amorphous Si3N4 with 4.3 NH2 and 4.3 NH per nm², reaction Ge2H6 → Ge2H5* + H* (with the H going to the surface's N, opening one of the surface's Si-N bonds), 1.16 nm² cell, gas at 10 Pa by transition-state theory on ωB97M-V//r2SCAN+rVV10 (remark: r2SCAN+rVV10 missed its lab check on sticking probabilities; its edge-sharing tetrahedra may be unusually reactive; one patch of a glass that a learned potential made; the product can fall back, so it assumes a further step that takes 1 s; the slab has a lower form; with estimated vibrations) → log10 of the net rate per site in s⁻¹, ignoring competing reactions (150 °C) -12.5, log10 of the net rate per site in s⁻¹, ignoring competing reactions (250 °C) -12.5, log10 of the net rate per site in s⁻¹, ignoring competing reactions (350 °C) -12.5, log10 of the net rate per site in s⁻¹, ignoring competing reactions (450 °C) -12.5